Calculated properties

crystal	system	functional	remark	infrared intensity (per cell, field normal to the surface) [km/mol]
(10-10) surface of AlN with one NH2 group bonded to each outermost aluminum and one hydrogen atom to each outermost nitrogen	band of the N-C stretch of CH3 bonded to N (mixed with the N-C stretch of CH2 bonded to C and N; skeletal bend at Hf bonded to five N; the highest in wavenumber of 3 such; one mode per cell) at the reacting site after the step N-H* + Hf(NEtMe)4 → N-Hf(NEtMe)3* + HNEtMe, cell area 0.9 nm²	r2SCAN+rVV10	not checked against measurements; noisy force constants; the product may have lower forms	1.0
(101) surface of α-cristobalite SiO2 with 4.9 Q³ silanols/nm²	band of the O-H stretch of weakly hydrogen-bonded OH bonded to Si (3 modes per cell) at the reacting site before the step O-H* + Si(nPr)(OMe)3 → O-Si(nPr)(OMe)2* + MeOH, cell area 1.6 nm²	DFT (PBEsol)	not checked against measurements	43